Computed values

At the r²SCAN level, the (001) surface of NiSi (Pmmn) (14.0 Å film) shows a density of states within about 0.2 eV of the Fermi level of 0.359 states/eV per atom. At the r2SCAN+SOC level, the (110) surface plane of alpha-ThSi₂ (7.2 Å thick film) (remark: doubtful: it includes the strain energy of another functional's geometry) shows a surface energy of 1.0 J/m2. According to PBE, the Ti_Ta⁰ defect in TaTi₃Si₄ (Pmmm) (32-atom host supercell, chemical potentials taken from the elemental phases) (remark: doubtful: it includes the strain energy of another functional's geometry) has a formation energy of -0.7 eV. According to PBE+D3(BJ), a 2D slab of PdZrWS₆ (Cm) (2-layer slab) (remark: doubtful) has a work function of 5.9 eV.